* EuCu [Pm-3m]: r2SCAN calculated energy gap 0.00 eV
* Eu1 Si8 Sr3 [#155]: HSE06 (remark: doubtful: the step to a band edge, which was taken from another method's bands, may not hold here) calculated energy gap 0.00 eV
* Ge1 Mo1 Si1 Zr1 [#47], 6 GPa: r2SCAN calculated energy gap 0.00 eV
* SnSi5C6 [P3m1], +2.25% biaxial strain in the (0001) plane, other dimensions held: PW91 calculated energy gap 1.01 eV
* HfTi [R-3m]: TPSS calculated energy gap 0.00 eV
* NbW2MoSe8 [Pmm2], -3.6% uniaxial strain along [001]: MS2 calculated energy gap 0.00 eV
* Co1 Fe2 Ni1 [#139]: PW91 calculated energy gap 0.00 eV
* 2H-silicon carbide [#186], ε_biax = +1.5% in the (0001) plane: GW (G₀W₀@PBE) calculated energy gap 3.27 eV [experimental value: unstrained SiC (2H, P63mc): band gap 3.3 eV (298 K, indirect, approximate)]
* TiCoSi [P-62m], -4.5% biaxial strain in the (0001) plane, other dimensions held: SCAN calculated energy gap 0.00 eV
* As2 Cu1 Mn3 [#99], +3.6% strain applied along the [110] axis: LDA calculated energy gap 0.00 eV
* Bi4Sb2Te9 [C2/m], +1.5% biaxial strain in the (001) plane: PBE+D3(BJ) (remark: doubtful: the gap is so narrow that the bands may be crossed or inverted) calculated energy gap 0.07 eV
* Ge1 Si1 [#156]: PW91 calculated energy gap 0.61 eV [experimental value: Si0.5Ge0.5 (alloy, amorphous): optical gap 1.45 eV (film, hydrogenated a-Si,Ge:H, about 50 at.% Ge, glow discharge, Tauc plot)]
* InGaAl2Sb4 [P1], P1 order with 54% unlike pairs: PBEsol calculated energy gap 0.35 eV
* H2 Ti1 Zr1 [#47], +3% strain applied along the [010] axis: RPBE calculated energy gap 0.00 eV
* Ge3 Si2 Sn1 [#119]: HSE06 calculated energy gap 0.78 eV
* Mg1 Se2 Zn1 [#156], ε_biax = +2.4% in the (0001) plane: r2SCAN calculated energy gap 1.86 eV
* Sr2NbSnO6 [C2/m]: PBE calculated energy gap 0.00 eV
* Cd1 S2 Zn1 [#156], lattice fixed to that of CdZnSe2: PBEsol calculated energy gap 0.96 eV
* Cd3 Hg1 Te4 [#215], +2% (001) biaxial strain, out-of-plane dimension fixed: PBE calculated energy gap 0.27 eV [experimental value: Cd0.75Hg0.25Te (alloy, F-43m): optical gap 1.03 eV (film, electrodeposited, annealed at 300 C, optical absorption)]
* N6 Ti5 Zr1 [#12]: SCAN calculated energy gap 0.00 eV
* Al2 O6 Sr1 Zr1 [#123]: HSE06@PBE calculated energy gap 3.63 eV
* AlB2N2P [Cm], +1% biaxial strain in the (001) plane: PBE+D3(BJ) calculated energy gap 0.28 eV
* GeSi5 [C2/m], -4.5% uniaxial strain along [010]: r2SCAN calculated energy gap 0.00 eV
* CaSnSe2Te, sheet: HSE06 calculated energy gap 0.00 eV